| Crystal | System | Method | Remark | Work of adhesion (between the lower Mo and the upper Al3Zr) [J/m²] |
|---|---|---|---|---|
| bcc Mo(110) / L12 Al3Zr(111) junction | bottom layer first, 12 lower to 3 upper surface cells, strain at most 2.9%, close-packed rows parallel | RPBE | the same calculation in r2SCAN missed its lab check; an idealized interface | 3.17 |